Calculated properties

Crystal  Symmetry  Case  Theory  Remark  Result
Al1 Au5 Cu4  P4/mmm  -  WC  -  density of states within about 0.4 eV of the Fermi level 0.268 states/eV per atom
HfZr3Bi4  Pmmn  Mg substituting for Bi (site 1 of 3), 1 in 16  HSE06 hybrid DFT  -  density of states within about 0.4 eV of the Fermi level 0.467 states/eV per atom
C7 Ta5 Ti2  R-3m  -  GGA-PBEsol  -  density of states within about 0.4 eV of the Fermi level 0.298 states/eV per atom; shear modulus (Hill average) 217.1 GPa; Young's modulus (Hill average) 530.9 GPa; elastic constant C11 597.0 GPa; elastic constant C12 167.9 GPa; elastic constant C13 196.5 GPa
Se8 Si1 Ta4  F-43m  Sb-for-Si substitution (Sb_Si), 1 in 4  GGA-PBEsol  -  density of states within about 0.4 eV of the Fermi level 0.548 states/eV per atom
Ge1 Sc2 Te1  R-3m  -  r2SCAN-L  -  density of states within about 0.4 eV of the Fermi level 0.184 states/eV per atom
La6 Pt1 Se5  C2/m  Hf-for-La substitution (Hf_La) (site 1 of 2), 1 in 18  HSE06 hybrid DFT  -  density of states within about 0.4 eV of the Fermi level 0.436 states/eV per atom
Tl2CuNiF6  P4/mmm  -  r2SCAN meta-GGA  not the ground state  density of states within about 0.4 eV of the Fermi level 0.156 states/eV per atom; spin polarisation near the Fermi level -96.30 %; largest spin moment on one atom 1.784 μB
Ba2 Ga7 Mg1  P-4m2  -  PBEsol+D3(BJ)  -  density of states within about 0.4 eV of the Fermi level 0.306 states/eV per atom
Mo1 S2 Te2 W1  P21/m  I-for-S substitution (I_S) (next to 3 W), 1 in 8  r2SCAN+D3(BJ)  -  density of states within about 0.4 eV of the Fermi level 0.342 states/eV per atom
N4 Nb1 Ta7  P3m1  neutral Ta vacancy (V_Ta) (site 6 of 7), 48-atom cell  GGA-PBEsol  -  density of states within about 0.4 eV of the Fermi level 0.408 states/eV per atom
Ca1 Co4 La1 P4  P4/mmm  neutral La antisite on the Co site (La_Co), 40-atom cell  r2SCAN+rVV10  -  density of states within about 0.4 eV of the Fermi level 0.503 states/eV per atom; spin polarisation near the Fermi level 9.12 %; net spin moment of the cell 9.677 μB; largest spin moment on one atom 1.052 μB
Co2 Ti13  P-1  neutral Ti antisite on the Co site (Ti_Co), 30-atom cell  r2SCAN+rVV10  -  density of states within about 0.4 eV of the Fermi level 1.119 states/eV per atom
Ni1 Rh1 Sb2 Ti2  R3m  neutral Ni vacancy (V_Ni), 24-atom cell  r2SCAN meta-GGA  -  density of states within about 0.4 eV of the Fermi level 0.457 states/eV per atom
As1 C1 Nb1 Ti1  P-6m2  Si-for-As substitution (Si_As) (next to 6 Ti), 1 in 8  r2SCAN-L  -  density of states within about 0.4 eV of the Fermi level 0.390 states/eV per atom
Ca1 Cu2 Zn2  I4/mmm  Ag-for-Zn substitution (Ag_Zn), 1 in 10  HSE06 hybrid DFT  -  density of states within about 0.4 eV of the Fermi level 0.365 states/eV per atom
Mo1 W3  Fm-3m  neutral W vacancy (V_W) (next to 8 W), 32-atom cell  HSE06 hybrid DFT  doubtful  density of states within about 0.4 eV of the Fermi level 0.326 states/eV per atom
V5S8  C2/m  P substituting for V (site 1 of 3), 20% P  GGA-PBEsol  -  density of states within about 0.4 eV of the Fermi level 0.557 states/eV per atom; spin polarisation near the Fermi level 0.51 %; net spin moment of the cell 0.159 μB; largest spin moment on one atom 0.039 μB
Ca1 Pd6 Y1  P4/mmm  Zr-for-Ca substitution (Zr_Ca), 1 in 4  HSE06 hybrid DFT  -  density of states within about 0.4 eV of the Fermi level 0.344 states/eV per atom
Ca2ZrPt3Ge4  P-4m2  As substituting for Ge (site 2 of 3), 12.5% As  MS-B86bl  -  density of states within about 0.4 eV of the Fermi level 0.424 states/eV per atom
Au3Ag9Sn4  P3m1  Pd substituting for Ag (site 4 of 9), 11.1% Pd  r2SCAN meta-GGA  -  density of states within about 0.4 eV of the Fermi level 0.334 states/eV per atom
Ge5 Sn2  P-1  P-for-Ge substitution (P_Ge) (site 2 of 5), 1 in 20  GGA-PBEsol  -  density of states within about 0.4 eV of the Fermi level 0.165 states/eV per atom
Sn2 Te8 Ti1 Zr1  C2/m  -  HSE06+D3(BJ)  -  density of states within about 0.4 eV of the Fermi level 0.334 states/eV per atom
Co7 Ge6 Ti4  Im-3m  -  GGA-PBEsol  -  density of states within about 0.4 eV of the Fermi level 0.771 states/eV per atom
La3AlO  Pm-3m  -  r2SCAN meta-GGA  -  density of states within about 0.4 eV of the Fermi level 0.649 states/eV per atom